Calculated properties

## hydrogen-passivated Si(100)-2×1 surface with one H bonded to each dimer Si atom, reaction Si-H* + AlMe3 → Si-Me* + AlHMe2 (ligand's swap with surface hydrogen), cell area 1.18 nm²
transition-state theory on HSE06-D3(BJ)//r2SCAN+rVV10 results
remark: not checked against measurements
log10 of the barrier-crossing rate in s⁻¹ per vacant site from the gas phase at 100 °C and 1 Torr: -5.7
log10 of the barrier-crossing rate in s⁻¹ per vacant site from the gas phase at 200 °C and 1 Torr: -4.6
log10 of the barrier-crossing rate in s⁻¹ per vacant site from the gas phase at 300 °C and 1 Torr: -3.8
log10 of the barrier-crossing rate in s⁻¹ per vacant site from the gas phase at 400 °C and 1 Torr: -3.3
lg(k/s⁻¹) for passage over the barrier from the adsorbed state at 100 °C: -1.0
lg(k/s⁻¹) for passage over the barrier from the adsorbed state at 200 °C: 1.7

## α-cristobalite SiO2(101) with 4.9 single silanols per nm², etch step (*O)SiF(CH3)2 + HCl(g) → *OH + SiClF(CH3)2(g) (HCl breaking the last Si-O back bond), 1.63 nm² cell
transition-state theory on HSE06-D3(BJ)//r2SCAN+rVV10 with a CCSD(T) cluster correction results
remark: r2SCAN+rVV10 missed its lab check on barriers
log₁₀ of the barrier-crossing rate (s⁻¹ per free site) from the gas phase at 25 °C and 1 Torr: -16.0
log₁₀ of the barrier-crossing rate (s⁻¹ per free site) from the gas phase at 250 °C and 1 Torr: -8.0
log₁₀ of the barrier-crossing rate (s⁻¹ per free site) from the gas phase at 600 °C and 1 Torr: -3.7
log10 of the rate constant in s⁻¹ for passage from the adsorbed state through the TS at 25 °C: -12.2
log10 of the rate constant in s⁻¹ for passage from the adsorbed state through the TS at 250 °C: -1.8
log10 of the rate constant in s⁻¹ for passage from the adsorbed state through the TS at 600 °C: 3.7

## H-covered Ge(110), reaction Si2Cl6(g) + H* → SiCl3* + SiHCl3(g) (exchange with a surface group; the two bonds swap partners) at a surface Ge atom, 1.36 nm² cell
transition-state theory on HSE06-D3(BJ)//r2SCAN+rVV10 with a ωB97M-V cluster correction results
remark: not checked against measurements
log10 r (r in s⁻¹ per free site), from the gas phase at 1 Torr and 300 °C: -18.3
log10 r (r in s⁻¹ per free site), from the gas phase at 1 Torr and 400 °C: -15.5
log10 r (r in s⁻¹ per free site), from the gas phase at 1 Torr and 500 °C: -13.4
common logarithm of the rate constant in s⁻¹ for the adsorbed reactant to cross the barrier at 300 °C: -9.9
common logarithm of the rate constant in s⁻¹ for the adsorbed reactant to cross the barrier at 400 °C: -6.6
common logarithm of the rate constant in s⁻¹ for the adsorbed reactant to cross the barrier at 500 °C: -4.2